Calculated properties

With r²SCAN, we obtain for Al3GaN4 (#156) (+2.4% uniaxial strain along [0001], other dimensions held) a ⟨dNN⟩ of 1.912 angstrom, a shortest Ga–X distance (X in the first shell) of 1.937 angstrom and a longest Ga–X distance (X = first-shell neighbor) of 1.997 angstrom.
With r²SCAN, we obtain for delafossite CuGaO2 (R-3m) (+1.6% uniaxial strain along [0001], other dimensions held) a ⟨dNN⟩ of 1.907 angstrom, a shortest Cu–X distance (X in the first shell) of 1.877 angstrom and a longest Cu–X distance (X = first-shell neighbor) of 1.877 angstrom.
With r²SCAN, we obtain for CoSc2 (#140) (on the lattice of Nb2Co) a ⟨dNN⟩ of 2.553 angstrom and an avg. NN distance at the Sc site (15 neighbors) of 2.979 angstrom.
With r2SCAN+D3(BJ), we obtain for NbTiSe4 (#10) (+2% biaxial strain in the (001) plane, other dimensions held) a ⟨dNN⟩ of 2.577 angstrom, a shortest Ti–X distance (X in the first shell) of 2.568 angstrom and a longest Ti–X distance (X = first-shell neighbor) of 2.581 angstrom.
Calculations on Sr2SH2 (#139) (on the lattice of Ba2SH2) with HSE yield a ⟨dNN⟩ of 2.737 angstrom and an avg. NN distance at the Sr site (4 neighbors) of 2.563 angstrom.
With r²SCAN, we obtain for Mg2SSe (P-4m2) (on the lattice of Pt2SSe) a ⟨dNN⟩ of 2.360 angstrom and an avg. NN distance at the Mg site (4 neighbors) of 2.381 angstrom.
Calculations on rhombohedral tungsten disulphide (+2.25% shear strain between [11-20] and [0001]) with HSE06+D3 yield a ⟨dNN⟩ of 2.390 angstrom, a shortest W–X distance (X in the first shell) of 2.390 angstrom and a longest W–X distance (X = first-shell neighbor) of 2.392 angstrom.
Calculations on Zn2SnCdTe4 (#12) (+3% biaxial strain in the (010) plane, other dimensions held) with r²SCAN yield a ⟨dNN⟩ of 2.958 angstrom, a shortest Sn–X distance (X in the first shell) of 3.147 angstrom and a longest Sn–X distance (X = first-shell neighbor) of 3.156 angstrom.
Calculations on CdMnCr4Se8 (F-43m) (on the lattice of MgMnCr4Se8) with r²SCAN yield a ⟨dNN⟩ of 2.528 angstrom and an avg. NN distance at the Cd site (4 neighbors) of 2.580 angstrom.
Calculations on ReB2-type ruthenium diboride (#194) (+2% uniaxial strain along [0001], other dimensions held) with r²SCAN yield a ⟨dNN⟩ of 1.974 angstrom, a shortest Ru–X distance (X in the first shell) of 2.230 angstrom and a longest Ru–X distance (X = first-shell neighbor) of 2.230 angstrom.
With r²SCAN, we obtain for NaTlAg2Te2 (P-3m1) (on the lattice of NaTlAu2Te2) a ⟨dNN⟩ of 2.961 angstrom and an avg. NN distance at the Ag site (3 neighbors) of 2.703 angstrom.
With r²SCAN, we obtain for Co3VS4 (#215) (on the lattice of VCo3Se4) a ⟨dNN⟩ of 2.214 angstrom and an avg. NN distance at the S site (4 neighbors) of 2.242 angstrom.
With r2SCAN+rVV10, we obtain for Sn4HfSe9Te (#156) (on the lattice of HfPt4Se9Te) a ⟨dNN⟩ of 2.665 angstrom and an avg. NN distance at the Sn site (6 neighbors) of 2.660 angstrom.
Calculations on V5Mo2 (R-3m) (on the lattice of Nb5Mo2) with r²SCAN yield a ⟨dNN⟩ of 2.716 angstrom and an average V-site bond length (first coordination sphere) of 2.951 angstrom.
Calculations on BaRhO6I (P312) (+2.25% shear strain between [11-20] and [0001]) with r²SCAN yield a ⟨dNN⟩ of 2.008 angstrom, a shortest I–X distance (X in the first shell) of 1.912 angstrom and a longest I–X distance (X = first-shell neighbor) of 1.914 angstrom.
Calculations on cubic SrF2 (Fm-3m) (+3% shear strain between [001] and [110]) with r²SCAN yield a ⟨dNN⟩ of 2.489 angstrom, a shortest Sr–X distance (X in the first shell) of 2.489 angstrom and a longest Sr–X distance (X = first-shell neighbor) of 2.532 angstrom.
Calculations on MgVAsO2F8 (Cm) (on the lattice of MgNbVO2F8) with r2SCAN+D3(BJ) yield a ⟨dNN⟩ of 1.747 angstrom.
Calculations on Al5AgNbTi (#123) (on the lattice of TiNbCuAl5) with r²SCAN yield a ⟨dNN⟩ of 2.687 angstrom and an avg. NN distance at the Ag site (12 neighbors) of 2.803 angstrom.
Calculations on Cu2SbAsS8 (#5) (on the lattice of Cu2SbPS8) with r2SCAN+D3(BJ) yield a ⟨dNN⟩ of 2.205 angstrom and an avg. NN distance at the As site (4 neighbors) of 2.162 angstrom.
Calculations on copper(II) oxide (#88) (on the lattice of AgO) with r²SCAN yield a ⟨dNN⟩ of 1.933 angstrom and an average Cu-site bond length (first coordination sphere) of 1.956 angstrom.
Calculations on Rb2RuO2Cl4 (I4/mmm) (on the lattice of Cs2RuO2Cl4) with r²SCAN yield a ⟨dNN⟩ of 2.440 angstrom and an avg. NN distance at the Rb site (12 neighbors) of 3.628 angstrom.
With r²SCAN, we obtain for Ti3SiC (#221) (on the lattice of Ti3GaC) a ⟨dNN⟩ of 2.245 angstrom and an avg. NN distance at the Si site (12 neighbors) of 2.932 angstrom.
With HSE, we obtain for ScK3Cl6 (#148) (+2.4% uniaxial strain along [0001], other dimensions held) a ⟨dNN⟩ of 2.703 angstrom, a shortest Cl–X distance (X in the first shell) of 2.506 angstrom and a longest Cl–X distance (X = first-shell neighbor) of 2.506 angstrom.
Calculations on Ir3Fe (#123) (+2.25% biaxial strain in the (001) plane, other dimensions held) with GGA-PBEsol yield a ⟨dNN⟩ of 2.693 angstrom, a shortest Ir–X distance (X in the first shell) of 2.693 angstrom and a longest Ir–X distance (X = first-shell neighbor) of 2.723 angstrom.
With r²SCAN, we obtain for AuAg2Na3F6 (#12) (+1.6% biaxial strain in the (001) plane, other dimensions held) a ⟨dNN⟩ of 2.098 angstrom, a shortest Ag–X distance (X in the first shell) of 2.078 angstrom and a longest Ag–X distance (X = first-shell neighbor) of 2.078 angstrom.
With r²SCAN, we obtain for ZnYAsO (#129) (on the lattice of LaZnAsO) a ⟨dNN⟩ of 2.441 angstrom and an avg. NN distance at the Y site (4 neighbors) of 2.290 angstrom.
With r²SCAN, we obtain for NbRuCu2 (P4/mmm) (on the lattice of NbRuIr2) a ⟨dNN⟩ of 2.744 angstrom and an avg. NN distance at the Cu site (12 neighbors) of 2.750 angstrom.
With r²SCAN, we obtain for Au2Sr (#227) (on the lattice of SrPd2) a ⟨dNN⟩ of 2.938 angstrom and an avg. NN distance at the Au site (6 neighbors) of 2.778 angstrom.
Calculations on BN (F-43m) (+1% biaxial strain in the (111) plane, other dimensions held) with r²SCAN yield a ⟨dNN⟩ of 1.565 angstrom, a shortest N–X distance (X in the first shell) of 1.565 angstrom and a longest N–X distance (X = first-shell neighbor) of 1.578 angstrom.
With GGA-PBEsol, we obtain for Ir2La (#227) (on the lattice of NdIr2) a ⟨dNN⟩ of 2.816 angstrom and an avg. NN distance at the La site (16 neighbors) of 3.157 angstrom.
Calculations on FeBi3O (#221) (on the lattice of Bi3GaO) with r²SCAN yield a ⟨dNN⟩ of 2.689 angstrom and an avg. NN distance at the Fe site (12 neighbors) of 3.511 angstrom.
With r²SCAN, we obtain for HfFe4Si3 (#123) (-3% biaxial strain in the (001) plane, other dimensions held) a ⟨dNN⟩ of 2.374 angstrom, a shortest Fe–X distance (X in the first shell) of 2.340 angstrom and a longest Fe–X distance (X = first-shell neighbor) of 3.084 angstrom.